{"compound": "tetragonal NbRu (101) on cubic ScNiBi (110)", "method": "r2SCAN+rVV10", "remark": "this method failed a lab check: work of separation", "work of separation per unit area [J/m2]": 3.25}
{"compound": "crystalline Zr3Pb/Al2O3, with 2 O/nm² at the interface", "method": "DFT (r2SCAN)", "remark": "a learned potential made the glass; this method failed its lab check", "metal gate effective work function [eV]": 3.426}
{"compound": "monoclinic Nb2O5 (100)/rhombohedral RbDyS2 (10-14)", "method": "r2SCAN+rVV10 with HSE06 band edges", "remark": "4f levels left out", "valence band offset of Nb2O5 with respect to RbDyS2 [eV]": -2.68, "conduction band offset of Nb2O5 with respect to RbDyS2 [eV]": -1.71}
{"compound": "Pd (111) on BaWO4 (001)", "method": "r2SCAN+rVV10", "interfacial distance [Å]": 2.27}
{"compound": "ErSi on Si(001), with segregated Be", "method": "DFT (r2SCAN)", "interfacial energy [J/m2]": 1.12}
{"compound": "amorphous AlYO3 on GaN", "method": "r2SCAN with hybrid band edges", "remark": "a learned potential made the glass", "valence band offset of GaN with respect to AlYO3 [eV]": 1.379}
{"compound": "In0.125Al0.875P/In0.75Al0.25P on GaAs(001)", "method": "HSE06 + spin-orbit coupling", "conduction band offset of In0.75Al0.25P with respect to In0.125Al0.875P [eV]": 0.353, "valence band offset of In0.125Al0.875P with respect to In0.75Al0.25P [eV]": -0.300, "calculated band gap Eg of In0.125Al0.875P [eV]": 1.949, "calculated band gap Eg of In0.75Al0.25P [eV]": 2.002}
{"compound": "Pd_Ni at the NiSi(001)/Si(001) interface", "system": "0.56 x 10^14 cm^-2", "method": "DFT (r2SCAN)", "remark": "the contact is strongly strained; an idealized interface; this method failed its lab check", "segregation energy from bulk NiSi [eV]": -0.35}
{"compound": "cubic Ge (100) on tetragonal Sr2ZnN2 (001)", "method": "r2SCAN+rVV10", "work of separation per unit area [J/m2]": 1.77, "closest atomic contact across the interface [Å]": 2.00, "interface dipole (ID) [eV]": 3.91}
{"compound": "GaP covered by TixZr1−xO2 (x = 0.9)", "method": "dielectric-dependent PBE0", "remark": "a learned potential made the glass; this method failed its lab check", "calculated gate dielectric bandgap [eV]": 4.836}
{"compound": "trigonal GeO2 (10-11) on cubic Fe (110)", "method": "r2SCAN+rVV10", "remark": "carriers leaked into the film; an idealized interface; this method failed its lab check", "relaxed-ion interfacial 1/C [m²/F]": -1.1, "EOT increase with ions allowed to relax [Å]": -0.4}
{"compound": "Pm-3m TiTc(110) on Cmcm InBr(010)", "method": "r2SCAN+rVV10", "closest atomic contact across the interface [Å]": 2.58, "interface dipole (ID) [eV]": 1.43}